An O vacancy with one H 2.3 Å away (charge 0; as H on metal; the missing O was bonded to 1 Ga and 2 Zn; the metals nearest to the vacant site are Ga at 1.6 Å, Zn at 2.0 Å, Zn at 2.7 Å, Ga at 3.0 Å and Ga at 3.7 Å) in InGaZnO4 in a low-density amorphous state at 5.53 g/cm³ was studied in LAK on r2SCAN geometries (remark: not checked against measurements; a learned potential made the glass; the structure isn't a minimum in HSE06; it may ionize in a larger cell; this form is never the stable one in HSE06), where its standard deviation σ of the entire In, Ga and H hyperfine pattern in ESR equals 101.7 mT, its square root of the second central moment of the full EPR spectrum due to In, Ga and H hyperfine interactions without the nucleus contributing most equals 6.9 mT and its unpaired-spin participation ratio relative to the cell size (about 170 atoms) equals 0.036.
An O vacancy (charge +1; the missing O was bonded to 2 Ga and 1 Zn; nearest metals Ga at 1.9 Å, Zn at 2.2 Å, Ga at 2.7 Å, Ga at 3.1 Å and Ga at 3.3 Å) in amorphous gallium zinc oxide with an atomic Ga:Zn ratio of 2:1 was studied in HSE06 on r2SCAN geometries (remark: not checked against measurements; a learned potential made the glass; this form is never the stable one in HSE06), where its standard deviation σ of the entire In, Ga and H hyperfine pattern in ESR equals 119.9 mT, its square root of the second central moment of the full EPR spectrum due to In, Ga and H hyperfine interactions without the nucleus contributing most equals 1.9 mT and its unpaired-spin participation ratio relative to the cell size (about 170 atoms) equals 0.023.
An O vacancy holding one H (charge 0; with one electron trapped on metals) in amorphous indium gallium oxide with an atomic In:Ga ratio of 3:1 was studied in r2SCAN (remark: not checked against measurements; a learned potential made the glass; such forms are almost never the stable ones; some sites may ionize in a larger cell), where its site-averaged root-mean-square width of the overall ESR hyperfine envelope from In, Ga and H nuclei (6 sites) equals 322.3 mT, its rms width of the whole ESR spectrum from In, Ga and H hyperfine splittings (smallest of 6 sites) equals 70.5 mT, its σ of the entire EPR pattern (In, Ga and H hfs), max of 6 sites equals 654.9 mT and its 1σ spread over 6 sites in the rms width of the full EPR spectrum due to In, Ga and H hyperfine splittings equals 220.6 mT.
An O vacancy holding one H (charge 0; as H on metal; the missing O was bonded to 4 Zn; nearest metals Zn at 1.9 Å, Zn at 2.1 Å, Zn at 2.1 Å, Zn at 2.7 Å and Zn at 3.3 Å) in amorphous indium zinc oxide with an atomic In:Zn ratio of 1:3 was studied in LAK on r2SCAN geometries (remark: not checked against measurements; a learned potential made the glass; the structure isn't a minimum in HSE06; it may ionize in a larger cell; this form is never the stable one in HSE06), where its standard deviation σ of the entire In, Ga and H hyperfine pattern in ESR equals 12.5 mT, its square root of the second central moment of the full EPR spectrum due to In, Ga and H hyperfine interactions without the nucleus contributing most equals 7.7 mT and its unpaired-spin participation ratio relative to the cell size (about 150 atoms) equals 0.060.
Within r2SCAN, an O vacancy (charge +1; the missing O was bonded to 2 In and 1 Ga; nearest metals In at 1.8 Å, In at 2.2 Å, Ga at 2.8 Å, In at 3.2 Å and In at 3.5 Å) in In-Ga-Zn oxide (amorphous, 10:1:1 metal atomic ratio) (remark: not checked against measurements; a learned potential made the glass; it may ionize in a larger cell; this form is never the stable one in HSE06) is found to have a standard deviation σ of the entire In, Ga and H hyperfine pattern in ESR of 448.3 mT, a square root of the second central moment of the full EPR spectrum due to In, Ga and H hyperfine interactions without the nucleus contributing most of 21.6 mT and an unpaired-spin participation ratio relative to the cell size (about 180 atoms) of 0.034.
Within HSE06 on r2SCAN geometries, an O vacancy with one H 2.4 Å away (charge 0; as H on metal; the missing O was bonded to 1 Ga and 2 Zn; the metals nearest to the vacant site are Zn at 1.6 Å, Ga at 1.8 Å, Ga at 2.7 Å, Zn at 2.9 Å and Zn at 3.4 Å) in In-Ga-Zn oxide (amorphous, 1:3:6 metal atomic ratio) (remark: not checked against measurements; a learned potential made the glass; this form is never the stable one in HSE06) is found to have a standard deviation σ of the entire In, Ga and H hyperfine pattern in ESR of 45.0 mT, a square root of the second central moment of the full EPR spectrum due to In, Ga and H hyperfine interactions without the nucleus contributing most of 9.2 mT and an unpaired-spin participation ratio relative to the cell size (about 150 atoms) of 0.052.
Within LAK on r2SCAN geometries, an O vacancy with one H 3.1 Å away (charge 0; as H on metal; the missing O was bonded to 1 In and 2 Ga; the metals nearest to the vacant site are Ga at 1.9 Å, Ga at 2.2 Å, In at 2.2 Å, Ga at 2.6 Å and Ga at 3.5 Å) in amorphous indium gallium oxide with an atomic In:Ga ratio of 1:1 (remark: not checked against measurements; a learned potential made the glass; it may ionize in a larger cell; this form is never the stable one in HSE06) is found to have a standard deviation σ of the entire In, Ga and H hyperfine pattern in ESR of 92.5 mT, a square root of the second central moment of the full EPR spectrum due to In, Ga and H hyperfine interactions without the nucleus contributing most of 49.0 mT and an unpaired-spin participation ratio relative to the cell size (about 180 atoms) of 0.037.
Within LAK on r2SCAN geometries, an O vacancy holding one H (charge 0; as H on metal; the missing O was bonded to 3 Ga and 1 Zn; nearest metals Ga at 1.7 Å, Ga at 1.9 Å, Ga at 2.5 Å, Zn at 2.7 Å and Ga at 3.6 Å) in In-Ga-Zn oxide (amorphous, 1:4:1 metal atomic ratio) (remark: not checked against measurements; a learned potential made the glass; it may ionize in a larger cell; this form is never the stable one in HSE06) is found to have a standard deviation σ of the entire In, Ga and H hyperfine pattern in ESR of 676.5 mT, a square root of the second central moment of the full EPR spectrum due to In, Ga and H hyperfine interactions without the nucleus contributing most of 23.6 mT and an unpaired-spin participation ratio relative to the cell size (about 170 atoms) of 0.032.
Within r2SCAN, an O vacancy (charge +1) in In-Ga-Zn oxide (amorphous, 1:2:1 metal atomic ratio) (remark: not checked against measurements; a learned potential made the glass; such forms are almost never the stable ones; some sites may ionize in a larger cell; some sites aren't minima in HSE06) is found to have a site-averaged root-mean-square width of the overall ESR hyperfine envelope from In, Ga and H nuclei (34 sites) of 188.6 mT, an rms width of the whole ESR spectrum from In, Ga and H hyperfine splittings (smallest of 34 sites) of 24.6 mT, a σ of the entire EPR pattern (In, Ga and H hfs), max of 34 sites of 712.6 mT and a 1σ spread over 34 sites in the rms width of the full EPR spectrum due to In, Ga and H hyperfine splittings of 179.9 mT.